Within GGA-PBEsol, ordered Sc$_{0.25}$Al$_{0.75}$N (No. 38) is found to have a calculated electronic band gap of 3.01 eV.